Crystal  Space group  Theory  Remark  Energy relative to the Imm2 structure [meV/atom]
MgZn2O3  P-3m1  PBE0  doubtful: it includes the strain energy of another functional's geometry  42.43